Formula & Space group & Theory & Modulus of the manganese nuclear quadrupole coupling e²Qq/h [MHz] & Maximum manganese nuclear quadrupole resonance (NQR) frequency [MHz] \\
\hline
Sr2MnRh3As4 & #115 & DFT (r2SCAN) & 13.3 & 3.83 \\